DFT results

Task: estimate the GGA-PBEsol result for SiC [Imm2] (under biaxial strain of +0.75% in the (010) plane).
Answer: maximum distance from Si to its first-shell neighbors 1.937 Å and strain perpendicular to the (010) plane -0.274 %

Task: estimate the r²SCAN result for SiO2 [Ibam].
Answer: maximum distance from Si to its first-shell neighbors 1.622 Å

Q: What does r²SCAN give for PbSiGe2 [C2/m] (+1% axial strain in the [010] direction)?
A: The maximum distance from Si to its first-shell neighbors is 2.689 Å and the ⟨ε⊥⟩ is -0.251 %.

Q: What does r²SCAN give for Si [C2/m] (+1% axial strain in the [100] direction)?
A: The maximum distance from Si to its first-shell neighbors is 2.423 Å and the ⟨ε⊥⟩ is -0.205 %.

Q: What does HSE give for Cu2SiS3 [Imm2]?
A: The maximum distance from Si to its first-shell neighbors is 2.259 Å.

Q: What does r²SCAN give for ordered Sn0.4Si0.6 [Imm2] (P = 3 GPa)?
A: The maximum distance from Si to its first-shell neighbors is 2.558 Å and the relative volume change is -3.928 %.

Q: What does r²SCAN give for SiSn [Imm2] (-4.5% uniaxial strain along [001])?
A: The maximum distance from Si to its first-shell neighbors is 2.598 Å and the ⟨ε⊥⟩ is 1.210 %.

Task: estimate the GGA-PBEsol result for Si7C [Amm2].
Answer: maximum distance from Si to its first-shell neighbors 2.387 Å